Sr$_2$GaVO$_6$ [Fm$\bar{3}$m] by PET-OMat-S+D3(BJ) (machine-learned potential) -> polycrystalline longitudinal sound velocity 7.305 km s⁻¹, transverse elastic wave velocity in the polycrystal 4.210 km s⁻¹, θ$_D$ from elastic constants 614.2 K
PtRu$_2$CoSi$_4$ [Pm] by MS2 (remark: doubtful: it includes the strain energy of another functional's geometry) -> formation energy -0.51 eV per atom
Mn6IrPd [P-6m2] by DFT (PBEsol) -> density of states N(E) averaged over approximately E$_F$ ± 0.2 eV 0.726 states/eV per atom
CdBe$_5$Sb$_4$ [P$\bar{4}$2m] by BLYP (remark: doubtful) -> density of states N(E) averaged over approximately E$_F$ ± 0.2 eV 0.155 states/eV per atom